Calculated properties

CsLiPbSe$_{2}$, (001) film, thickness: approx. 10 Å, indexing: ordered cell
functional: HSE06
computed band gap: 2.16 eV

CoPt$_{2}$Pd in R$\bar{3}$m, (11$\bar{2}$0)-oriented surface, 5.4 Å slab
functional: WC
computed band gap: 0.00 eV

B$_{3}$AlNAs$_{3}$ in Amm2
functional: r2SCANh
computed band gap: 0.70 eV

YRh$_{2}$Zn$_{2}$ in P4/mbm, (100)-oriented surface, 10.8 Å slab
functional: HSE06
computed band gap: 0.00 eV